formula & symmetry & case & method & work function [eV] \\
\hline
(110)-oriented Sc4PS4 surface & #87 & 17.3 Å slab & DFT (LDA) & 3.98 \\
Ca-Sc-Pd compound CaSc4Pd5 & #123 & (110) slab, 4.7 Å slab & r2SCAN+D3(BJ)-ATM & 3.24 \\